Computed values

Task: estimate the DFT (PBEsol) result for Ta₂CoAl₃ (R3̄m) (uniaxially strained by +0.5% along [112̄0]) (remark: without LO-TO splitting).
Answer: maximum zone-center phonon frequency (no LO-TO splitting) 548 cm-1